Calculated properties

Calculations on the reaction AsH3(g) + Cl* → AsH2* + HCl(g) (exchange with a surface group; the two bonds swap partners) at a surface Si atom on Si(111) covered with adsorbed chlorine (1.15 nm² supercell) with transition-state theory on rev-vdW-DF2//r²SCAN+rVV10 (remark: not checked against measurements) yield a log10 of the gas-surface reaction rate per available site (s⁻¹) at a reactant partial pressure of 1 Torr and 400 °C of -14.9, a log10 of the gas-surface reaction rate per available site (s⁻¹) at a reactant partial pressure of 1 Torr and 600 °C of -11.0, a log10 of the gas-surface reaction rate per available site (s⁻¹) at a reactant partial pressure of 1 Torr and 800 °C of -8.5 and a log10 of the gas-surface reaction rate per available site (s⁻¹) at a reactant partial pressure of 1 Torr and 1000 °C of -6.7. With transition-state theory on HSE06-D3(BJ)//r²SCAN+rVV10, we obtain for the etch step (*O)2Si(OH)2 + HF(g) → (*O)2SiF(OH) + H2O(g) (HF replacing OH, with a neighbouring group of the surface as the proton's relay) on α-quartz SiO2(0001) with 9.7 geminal silanols per nm² (1.44 nm² cell) (remark: r2SCAN+rVV10 missed its lab check on barriers; a lower path may exist) a base-10 logarithm of the forward rate per unoccupied site in s⁻¹, from the gas at 1 Torr, 25 °C of -11.9, a base-10 logarithm of the forward rate per unoccupied site in s⁻¹, from the gas at 1 Torr, 250 °C of -6.0, a base-10 logarithm of the forward rate per unoccupied site in s⁻¹, from the gas at 1 Torr, 600 °C of -2.9, a log10 of the kinetic constant in s⁻¹ for the adsorbed molecule passing over the barrier at 25 °C of -10.4, a log10 of the kinetic constant in s⁻¹ for the adsorbed molecule passing over the barrier at 250 °C of -0.8 and a log10 of the kinetic constant in s⁻¹ for the adsorbed molecule passing over the barrier at 600 °C of 4.3.